Simulation summary

r2SCAN gives GeN [#11] a formation energy of -0.07 eV per atom.

r2SCAN predicts that zinc indium hafnium nitride (ZnInHfN3) [#186] has a formation energy of -0.62 eV per atom.

r2SCAN gives titanium tungsten nitride (TiWN2) [#187] a formation energy of -1.16 eV per atom.

r2SCAN gives intermetallic ScNbCu2Al2 [#122] a formation energy of -0.22 eV per atom.

r²SCAN+rVV10 gives AlCO4 [#2] a formation energy of -2.02 eV per atom.

r2SCAN gives barium nickel aluminum nitride (Ba2NiAlN3) [#61] a formation energy of -0.88 eV per atom.

r2SCAN predicts that ordered Ba0.75Ca1.25Si [#6] has a formation energy of -0.52 eV per atom.

r2SCAN predicts that gallium molybdenum nitride (GaMo3N5) [#157] has a formation energy of -0.47 eV per atom.

r2SCAN predicts that antiperovskite Fe3RhN [Pm-3m] has a formation energy of -0.14 eV per atom.

r2SCAN predicts that indium chromium fluoride (InCrF6) [#148] has a formation energy of -2.97 eV per atom.

r²SCAN+rVV10 predicts that Zn2Sb2S5 [Cmc21] has a formation energy of -0.55 eV per atom.

r2SCAN predicts that strontium niobium molybdenum oxide (Sr2NbMoO6) [#87] has a formation energy of -2.92 eV per atom.

r2SCAN predicts that platinum germanide (Pt3Ge2) [#62] has a formation energy of -0.29 eV per atom.

r²SCAN+rVV10 predicts that zinc hafnium ruthenium oxide (ZnHfRuO6) [#150] has a formation energy of -2.00 eV per atom.

r2SCAN predicts that Ta3O4N [P-6c2] has a formation energy of -2.47 eV per atom.

r2SCAN predicts that gadolinium oxide (Gd3O4) [#14] has a formation energy of -3.51 eV per atom.

r²SCAN+rVV10 gives Ga2Mg2N5P [#29] a formation energy of -0.95 eV per atom.

r2SCAN predicts that Fe9Mg3NO15 [#160] has a formation energy of -1.82 eV per atom.

r2SCAN predicts that ZnAl2S4 [R3] has a formation energy of -1.00 eV per atom.

HSE06+D3 gives aluminum tungsten oxide (AlWO5) [#20] a formation energy of -2.27 eV per atom.

r2SCAN gives BCTh2 [#63] a formation energy of -0.30 eV per atom.

r2SCAN predicts that Zr2TiN4 [R-3m] has a formation energy of -1.54 eV per atom.

r2SCAN gives magnesium tantalum oxide (MgTa2O5) [#5] a formation energy of -2.96 eV per atom.

r2SCAN predicts that intermetallic Rh7IrAl8 [#221] has a formation energy of -1.15 eV per atom.